When the point defect Cd_Na in body-centered cubic elemental sodium (substitution level 1/32) is calculated with MS-B86bl (remark: doubtful: it includes the strain energy of another functional's geometry), the substitution energy E_sub is 0.05 eV. When Si4CSnGe2 (Cm) is calculated with GGA-PBEsol, the mean nearest-neighbour distance of Ge is 2.335 Å and the mean nearest-neighbour distance of Sn is 2.207 Å. We ran r2SCAN+SOC on the (1 1 0) facet of intermetallic Ca2HgSn (Fm-3m) (film 16.0 angstroms in thickness) and found that its E_surf is 0.67 J/m2. We ran LDA on the point defect Zn_In in indium gallium aluminum phosphide (InGaAl4P6) (P3m1) (substitution level 1/4) (remark: doubtful) and found that its total magnetization of the cell is 0.436 μ_B and its largest on-site spin moment is 0.038 μ_B. We ran r²SCAN on intermetallic WCoRh (Imm2) and found that its D_calc is 14.17 g/cm3, its nearest-neighbor distance averaged over all atoms is 2.642 Å and its average distance between Rh and its 12 nearest neighbours is 2.675 Å. When the neutral point defect W_Ta in intermetallic TaW2Mo3 (P4/mmm) (24-atom simulation cell) is calculated with r²SCAN, the density of electronic states g(E) within roughly 0.4 eV on either side of the Fermi level is 0.465 states/eV per atom. When the point defect Ba_Cs in cesium rubidium thallium iodide (CsRbTl2I4) (P2/m) (substitution level 1/4) is calculated with r²SCAN, the calculated maximum gap around the Fermi energy is 3.345 eV and the calculated HOMO-LUMO gap is 0.000 eV. We ran HSE on the (100) surface of Cs2CuAuBr6 (I4/mmm) (11.3 Å film) and found that its calculated electronic band gap is 1.53 eV. We ran r²SCAN on intermetallic Cr5Ir (P4/mmm) (remark: doubtful) and found that its total magnetic moment per atom is 0.43 μB/atom. When the neutral point defect La_i in LaRuNAs (P4/nmm) (vs. pure elements, 32 atoms/cell) is calculated with GGA-PBEsol, the defect formation enthalpy ΔHf is 2.60 eV. We ran SOGGA11 on a neutral Sn vacancy in Ti2CuSn (P4/mmm) (32-atom cell) and found that its density of electronic states g(E) within roughly 0.4 eV on either side of the Fermi level is 1.116 states/eV per atom. When the (10-10) surface of δ-Pd2Al3 (P-3m1) (7.3 Å film) is calculated with HSE, the density of electronic states g(E) within roughly 0.2 eV on either side of the Fermi level is 0.273 states/eV per atom. We ran GGA-PBEsol on the point defect As_Ge (site 1 of 3) in strontium palladium nickel germanide (Sr2PdNi3Ge4) (C222) (substitution level 1/12) and found that its density of electronic states g(E) within roughly 0.4 eV on either side of the Fermi level is 0.580 states/eV per atom. When the (1 0 0) facet of Sr2Zn3As2O2 (I4/mmm) (film 4.1 angstroms in thickness) is calculated with GGA-PBEsol, the VBM depth below vacuum is 3.27 eV. We ran PET-OMAD-S (machine-learned potential) on the neutral point defect v_La in intermetallic SrCa2LaRu (P4/mmm) (vs. pure elements, 30 atoms/cell) and found that its defect formation enthalpy ΔHf is 2.16 eV. When Fe substituting for Ir (next to 6 Sn and 3 U) in UIrSn (P-62m) (11.1% Fe) is calculated with GGA-PBEsol, the cell parameter a is 7.238 Å, the cell parameter along the c axis is 4.001 Å, the mean distance between the dopant and its 9 nearest neighbours is 2.760 Å and the volumetric strain based on volume per atom is -1.131 %. When Al3NPAs (P1) is calculated with GGA-PBEsol, the calculated HOMO-LUMO gap is 0.000 eV. We ran vdW-DF-cx on intermetallic Sr2Pt2Sn (C2/c) and found that its calculated electronic band gap is 0.00 eV. When Lu4As2SbBi (P2/m) is calculated with GGA-PBEsol, the enthalpy of formation is -1.15 eV/atom. We ran GGA-PBEsol on the (10-11) facet of nickel silicide (Ni3Si4) (R-3m) (film 9.3 angstroms in thickness) and found that its density of electronic states g(E) within roughly 0.2 eV on either side of the Fermi level is 0.433 states/eV per atom. When rubidium lithium tin bromide (RbLiSnBr6) (P312) is calculated with AM05, the enthalpy of formation is -1.23 eV/atom. We ran GGA-PBEsol on the point defect O_N (site 4 of 4) in hafnium titanium nitride (Hf5TiN6) (P2/m) (substitution level 1/12) and found that its density of electronic states g(E) within roughly 0.4 eV on either side of the Fermi level is 0.331 states/eV per atom. When the point defect Hf_Zn in lithium niobate-type zinc metagermanate (substitution level 1/8) is calculated with mBEEF, the calculated maximum gap around the Fermi energy is 2.262 eV and the calculated HOMO-LUMO gap is 2.262 eV. We ran HSE on the point defect C_O (site 1 of 4) in grossite CA2 (substitution level 1/28) and found that its cell parameter a is 13.08 Å, its lattice constant b is 8.896 Å, its cell parameter along the c axis is 5.431 Å, its mean distance between the dopant and its 2 nearest neighbours is 1.935 Å and its volumetric strain based on volume per atom is 1.411 %. We ran rev-vdW-DF2 on ZrHf2S6 (P-31m) and found that its electron band mass is 0.58 m0. When the neutral point defect Sc_Ti in intermetallic ScTiMn4 (F-43m) (vs. pure elements, 24 atoms/cell) is calculated with r2SCAN+rVV10 (remark: doubtful), the defect formation enthalpy ΔHf is 0.78 eV. When the neutral point defect N_i in ordered Zr0.5Ti0.5Te2 (P2/m) (vs. pure elements, 48 atoms/cell) is calculated with mBEEF (remark: doubtful: it includes the strain energy of another functional's geometry), the defect formation enthalpy ΔHf is 0.01 eV. When the (0 0 1) facet of hafnium nickel germanide (Hf2NiGe2) (C2/m) (film 8.5 angstroms in thickness) is calculated with GGA-PBEsol, the E_surf is 1.98 J/m2. When CoAg3Al3 (R3m) is calculated with GGA-PBEsol, the cell parameter a is 2.844 Å and the cell parameter along the c axis is 45.62 Å. We ran r²SCAN on W4Ta7Mo5 (P-43m) and found that its enthalpy of formation is -0.14 eV/atom. We ran HSE on the (11-20) surface of SrAu3 (R-3m) (7.0 Å film) (remark: doubtful: it includes the strain energy of another functional's geometry) and found that its E_surf is 0.71 J/m2. We ran GGA-PBEsol on a neutral Li-on-Y antisite in LiYS2 (I41/amd) (32-atom cell, from the pure elements) and found that its defect formation enthalpy ΔHf is 5.75 eV.